Calculated properties

Within DFT-r2SCAN, MgZn₂TeO₆ (R3) is found to have a calculated band gap E_g of 2.72 eV.